## orthorhombic Sc2S3 (discandium trisulfide) (Fddd)
hybrid DFT (HSE06) results
average volume per atom: 21 Å3/atom

## Sr3Ga2O6 (R-3c), site: Sr2
an estimate of Ce³⁺'s light (r2SCAN+U ΔSCF and a learned potential's force constants, scaled to measurement) results
estimated Ce³⁺ 5d→4f emission energy: 2.80 eV

## triclinic Hf7SiO16 (P1)
SCAN results
ΔHf: -3.6 eV atom⁻¹

## orthorhombic PdNa2O2 (Immm)
DFT (r2SCAN) results
B0: 76 GPa

## Hg2CdSe3 (Cc)
the study of doping limits (r2SCAN+rVV10, against HSE06's band edges) results
n-type dopability limit below the conduction-band minimum (CBM): -0.84 eV
p-type pinning level E_pin − E_VBM: -0.04 eV
min(n-type doping limit below CBM, p-type doping limit above VBM): -0.84 eV

## triclinic BaGa2GeSe6 (BGGSe) (P1)
hybrid DFT (HSE06) results
calculated min. direct gap: 2.85 eV
calculated energy gap including spin-orbit interaction: 2.76 eV
experiment: BaGa2GeSe6 (R3): band gap 2.81 eV; BaGa2GeSe6 (trigonal, R3): band gap 2.22 eV

## hexagonal Pt3Zr5 (P63/mcm)
r2SCAN, harmonic results
frequency of the lowest-lying optic mode at the Brillouin-zone centre (r²SCAN, imaginary taken as negative): 13 cm⁻¹
max. phonon frequency at q = 0 (r2SCAN, without NAC): 264 cm⁻¹
lowest r2SCAN phonon frequency at zone-boundary points q = G/2 (negative if imaginary): 25 cm⁻¹
r2SCAN imaginary soft-mode frequency (most negative value, 0 if none): 0 cm⁻¹
highest r2SCAN phonon frequency: 264 cm⁻¹
average phonon frequency (r2SCAN): 118 cm⁻¹

## monoclinic FeCuAg2O4 (P2/m)
r2SCAN+U results
net magnetic moment μ: 0.0 μ_B/atom

## (101) monoclinic Al2Cu2Te3Se surface (C2)
r2SCAN+rVV10 results
E_surf: 0.6 J m-2

## tetragonal BeCdS2 (I-42d), elements: metals
DFT (r2SCAN) results
formation energy of the most stable exchange antisite pair: 0.88 eV

## monoclinic gadolinium molybdate
r2SCAN+U+rVV10 results
ΔHf: -2.6 eV atom⁻¹

## tetragonal SnIn2S (I-42d)
HSEsol results
calculated min. direct gap: 0.33 eV
crystal density: 5.28 g/cm^3
E_hull (compound itself excluded from the hull): 89 meV per atom